Computed values

SrCaMg$_5$Ag [Pm]; r²SCAN; mean separation ⟨d⟩ between silver and its 6 closest neighbors 2.973 Å; mean separation ⟨d⟩ between magnesium and its 6 closest neighbors 3.139 Å
(100)-oriented Ag$_4$Zn$_2$Ga$_5$ surface [C2/m], film thickness 9.5 Å; PBEsol; WF 4.33 eV
(010)-oriented MgNiIn surface [Pnma], film thickness 4.3 Å; rev-vdW-DF2; WF 3.90 eV
Cu$_6$InSi [Pmm2], neutral Cu monovacancy (VCu) (site 3 of 4), 32-atom cell, chemical potentials of the pure elements; PBEsol; E$_{form}$ 0.71 eV
Au$_2$AgTe$_4$ [C2/c], neutral Au interstitial (Au$_\text{i}$), 28-atom cell, chemical potentials of the pure elements; r²SCAN; E$_{form}$ 0.13 eV
(110)-oriented Zr$_2$TiCu surface [P4/mmm], film thickness 8.7 Å; MS-PBEl; DOS near E$_F$ (about ±0.2 eV) 1.266 states/eV per atom
CdGaAsS [R3m], (11-20) surface, 12.1 Å film; HSE06; E$_{vac}$ − E$_{VBM}$ 5.84 eV
BaCo$_2$Si$_2$, slab model of the (101) surface, film thickness ~11 Å, plane indexed on the ordered lattice, As replacing the outermost Si atoms; PBEsol; avg. NN distance r$_{NN}$ 2.418 Å; height difference Δz between the highest and lowest atoms 10.16 Å; substituent–host NN distance in the slab 2.216 Å
(100)-oriented TaW$_5$ surface [C2/m], film thickness 14.3 Å; r²SCAN; WF 4.15 eV
Cs$_2$InCrI$_6$ [Fm$\bar{3}$m]; HSE06 (remark: not the ground state); lattice parameter a 12.09 Å; density 4.489 g/cc; avg. NN distance r$_{NN}$ 3.119 Å; shortest nearest-neighbor distance 2.764 Å
(0001)-oriented NbRu$_3$ surface [P6$_3$/mmc], film thickness 4.3 Å; HSE06; WF 4.52 eV
HfTaNb [P3m1], vanadium-on-Nb substitution, on 1 of 9 sublattice sites; r²SCAN; substitution energy 0.33 eV
NbNiSi [Pnma]; PBEsol; compression modulus 223 GPa
CdSnSe2 [P-1], neutral Cd vacancy (site 1 of 2), 24-atom cell, from the pure elements; HSE06 (remark: doubtful: it includes the strain energy of another functional's geometry); E$_{form}$ 1.10 eV
W$_5$RuIr$_4$ [P4/mmm]; SG4; DOS near E$_F$ (about ±0.2 eV) 0.581 states/eV per atom
PtAg, slab model of the (110) surface, film thickness ~8 Å, {100}-oriented with respect to the parent cubic axes, Cd in place of the outermost Ag; PBEsol (remark: doubtful); DOS near E$_F$ (about ±0.2 eV) 0.701 states/eV per atom